DFT results

Task: estimate the DFT-r2SCAN result for Pb2CdOsO6 (P21/c, monoclinic).
Answer: magnitude of the Os spin magnetic moment with spin-orbit coupling 0.92 Bohr magnetons and total spin magnetization with SOC 1.91 μB per formula unit

Task: estimate the r2SCAN+rVV10 shifted to the HSE06 gap result for Cd4ZnTe5 (R3m).
Answer: calculated E_onset − Eg 0.08 eV, photon energy at which the direct absorption coefficient reaches 10 μm⁻¹ 2.84 eV, direct absorption coefficient at 589 nm 3.9 per μm and η_max of an ideal 0.5 μm thick solar cell (direct transitions only) 28.0 %

Task: estimate the r2SCAN+rVV10 result for Ba2As3 (P21/c, monoclinic).
Answer: hole mass 6° off the c-axis 1.0 m₀, mh* (∥ b) 1.7 m₀ and hole effective mass at 6 degrees from the direction perpendicular to the bc plane 2.2 m₀

Task: estimate the DFT-r2SCAN result for Sc4MnRh5 (P4/mmm).
Answer: Sc 3d contribution to N(EF) in states per eV per Sc atom 0.19, Mn 3d contribution to N(EF) in states per eV per Mn atom 0.15 and Rh 4d contribution to N(EF) in states per eV per Rh atom 0.14

Task: estimate the r2SCAN+rVV10 result for C20H20O6 (P-1).
Answer: effective mass of electrons 4.70 m₀

Task: estimate the r2SCAN+rVV10 result for ordered YTe0.2Se0.8 (C2/m, monoclinic).
Answer: energy width ΔE of the hyperbolic window 0.00 eV and avg. Im ε_inter for λ from 800 to 2500 nm 18

Q: What does DFT-r2SCAN give for RhIrSe6 (P-1, triclinic)?
A: The real part ε1 of the complex permittivity for 633 nm light is 14 and the imaginary permittivity ε″ at 633 nm is 20.

Q: What does r2SCAN+rVV10 give for SrFeSi (P4/nmm)?
A: The unscreened plasma frequency is 1.35 eV, the √⟨v_F²⟩ is 2.18 ×10⁵ m/s, the ρλ is 61.5 ×10⁻¹⁶ Ω m², the minimum plasma frequency is 1.18 eV, the Drude plasma energy (maximum over directions) is 1.43 eV and the ρ0λ along the best axis is 55.2 ×10⁻¹⁶ Ω m².